{"formula": "PbRuTeO₆", "sg": "P312", "case": "(0001) plane strained biaxially by +1%", "xc": "HSE06", "net moment [μB/atom]": 0.22}